H3O⁺-assisted hydrolysis of the Ge–N bond of GeF3-NHGe(OH)3 (a model cluster for the oxidized germanium nitride surface) in water, 3 extra explicit H2O, [etchant] = 1 M, associative pathway; ωB97M-V/C-PCM//B3LYP-D4 (remark: this method missed its lab check; probably too high, as the hydronium must stay beside the bond); ΔG_RC relative to isolated reactants (T = 25 °C): 40.6 kJ/mol; ΔG(INT1, adduct) at 25 °C relative to separated reactants: 43.9 kJ/mol; Gibbs free energy of the second transition state (H transfer) relative to the separated reactants at 25 °C: 54.6 kJ/mol; Gibbs free energy change from the separated reactants to the second intermediate, an adduct, at 25 °C: 20.8 kJ/mol; ΔG(separated reactants → adduct IM3) at 25 °C: 15.8 kJ/mol; free energy ΔG at 25 °C of transition state 4 (formation of the Ge-O bond) relative to the free reactants: 24.8 kJ/mol
an O vacancy with added S near the interface of amorphous Al2O3 on amorphous InGaZnO4, 2.4 Å into the amorphous InGaZnO4 from interface 1; hybrid DFT (HSE06) (remark: one site in one model; a nearby site is lower; a lower state of another sort isn't counted; a lower structure may be missing; the passivant doesn't stay bonded at the defect; includes a wider rearrangement of the stack; an unsure charge correction; not checked against measurements); energy gain on capture of a free S atom (positive if bound), Fermi level at the a-InGaZnO4 valence band maximum: 11.06 eV; energy required to remove the S atom to a free atom, with the Fermi level at midgap of amorphous InGaZnO4: 5.82 eV
Ge dangling bond back-bonded to two Ge and one O near the HfO2/Ge(001) interface, 0.4 Å into the Ge from interface 2, the lower (001) face of Ge against HfO2, total charge -1, reaction: Ge-H + H in a bond of the channel → bare Ge + H2; hybrid DFT (HSE06) (remark: one path at one site in one model; the bonds that change differ from those named; may include a change elsewhere in the stack; the products have a lower arrangement; not checked against measurements); activation energy for the reverse reaction, E_a,r: 1.39 eV
amorphous ternary oxide containing gallium and zinc in a mole ratio of 1 to 2, Ga atom (bonded to 4 O at 1.83 to 1.93 Å), quenched structure 7, no defects; r²SCAN with semicore states (remark: such values missed their lab check; a learned potential made the glass); C_Q(⁷¹Ga): 13.0 MHz